Calculated properties

Q: What does r²SCAN+U give for MnCr₂TaO₈ (space group Cmmm)?
A: The mean Bader basin volume V_Bader of Mn is 6.8 Å3, the mean Bader basin volume V_Bader of Cr is 7.2 Å3, the mean Bader basin volume V_Bader of Ta is 8.8 Å3 and the mean Bader basin volume V_Bader of O is 11.5 Å3.

Task: estimate the r²SCAN result for NbAu4Zn (space group P4/mmm).
Answer: volume-specific absorption cross-section σ_abs/V of a small sphere in H₂O (400–700 nm) 18 μm²/μm³ and volume-specific absorption cross-section σ_abs/V of a small sphere in H₂O (700–1350 nm) 3.2 μm²/μm³

Q: What does r²SCAN+U give for La₄Mn₅Si₄O₂₂ (space group C2/m)?
A: The bulk modulus B is 142 GPa.

Task: estimate the r²SCAN result for Co2ZnAl (space group P4/mmm).
Answer: (ρλ)_max (worst transport axis) 18.0 ×10⁻¹⁶ Ω m²

Task: estimate the r²SCAN result for WCrP₂ (space group Pmc2₁).
Answer: W 5d projected DOS at the Fermi level (states/eV per W atom) 0.72, Cr 3d projected DOS at the Fermi level (states/eV per Cr atom) 0.91 and P 3p projected DOS at the Fermi level (states/eV per P atom) 0.096

Q: What does r²SCAN give for Mg5GaSn6 (space group Cmmm)?
A: The Sn 5p orbital occupancy per atom is 3.1 and the occupied Sn 5p band centre relative to EF is -3.12 eV.

Task: estimate the r²SCAN result for CsK₂NpO₄ (space group C2/m).
Answer: effective density of states in the valence band at 300 K 7.8e+20 cm⁻³, spacing between the uppermost valence band and the next one of like spin 0.52 eV and absolute energy difference between the majority- and minority-spin VBMs 1.81 eV

Q: What does r²SCAN give for Zr₂GaN (space group P6₃/mmc)?
A: The Ga quadrupolar coupling constant CQ (absolute value) is 66.2 MHz, the highest-frequency Ga NQR line is 33.1 MHz, the electric field gradient Vzz at N is -0.16 ×10²¹ V/m², the asymmetry parameter of the electric field gradient at N is 0.00, the N quadrupolar coupling constant CQ (absolute value) is 0.077 MHz and the highest-frequency N NQR line is 0.058 MHz.

Q: What does r²SCAN with spin–orbit coupling give for C12H12N6O4 (space group P-1)?
A: The VB spin splitting is 0.00 meV, the valence-band spin-splitting constant is 0.00 eV Å, the conduction-band spin splitting is 0.00 meV and the spin-splitting coefficient αCB is 0.00 eV Å.

Task: estimate the r²SCAN result for Mg7In (space group I4/mmm).
Answer: volume-specific absorption cross-section σ_abs/V of a small sphere in H₂O (400–700 nm) 5.5 μm²/μm³ and volume-specific absorption cross-section σ_abs/V of a small sphere in H₂O (700–1350 nm) 1.3 μm²/μm³

Q: What does r²SCAN+rVV10 shifted to the HSE06 gap give for Rb2CoVS4 (space group Fddd)?
A: The refractive index in the long-wavelength limit is 2.32, the ion-clamped dielectric constant is 5.39, the real refractive index (589 nm) is 2.24, the birefringence Δn at long wavelengths is 0.569, the birefringence at 589 nm is 0.111 and the photon energy hν at the 1 per micron onset of direct absorption is 1.75 eV.

Task: estimate the r²SCAN result for Sc₃Ni₄Ga₂ (space group C2/m).
Answer: L* value 77, redness (a*) -2, color parameter b* 4 and chroma C* 4

Task: estimate the r²SCAN result for TiV₈W₃ (space group P3m1).
Answer: average interband ε₂ between 800 and 2500 nm 47

Q: What does r²SCAN give for Y₅Ge₂O₁₂ (space group C2/m)?
A: The unscreened plasma frequency is 0.91 eV, the vF,rms is 0.95 ×10⁵ m/s, the ρλ is 64.5 ×10⁻¹⁶ Ω m², the ħω_p,min is 0.64 eV, the maximum plasma frequency is 1.27 eV and the ρλ product along the best axis is 39.3 ×10⁻¹⁶ Ω m².

Task: estimate the r²SCAN+rVV10 result for ReO2Cl3 (space group Pnnm).
Answer: effective mass of electrons 17.00 m_0

Q: What does r²SCAN give for TaNi₅Cu₂ (space group I4/mmm)?
A: The intensity reflection coefficient at 450 nm is 61 %, the intensity reflection coefficient at 550 nm is 61 %, the intensity reflection coefficient at 633 nm is 66 % and the intensity reflection coefficient at 650 nm is 66 %.